Computed values

- Zr2HfC3 (I4/mmm): DFT-PBE out-of-plane (c-axis) ρλ product 31.98 10⁻¹⁶ Ω m²
- rutile-type ruthenium(IV) oxide: DFT-PBE out-of-plane (c-axis) ρλ product 11.37 10⁻¹⁶ Ω m²